{"compound": "PbI2", "system": "sheet, +1% biaxial strain in its plane", "method": "GGA-PBE", "ionization potential [eV]": 6.5}